| formula | system | theory | ¹⁴N isotropic hyperfine coupling constant [MHz] | ¹⁴N anisotropic hyperfine constant b (A∥ = a + 2b) [MHz] | e²Qq/h (¹⁴N) [MHz] | EFG asymmetry (V_xx − V_yy)/V_zz | Voronoi spin population of the atom [electrons] | site-projected net spin of s character (PAW sphere) [electrons] |
|---|---|---|---|---|---|---|---|---|
| 2H-AlN | Ga(Al)-Ca(Al) associate, charge +1, spin 1, about C1 symmetry, nucleus: N with 2 Al at 1.90 to 1.93 Å, 1 Ga at 1.95 Å and 1 Ca at 2.22 Å, with the most spin | HSE06 | 12.1 | 18.0 | 4.90 | 0.22 | 0.758 | 0.018 |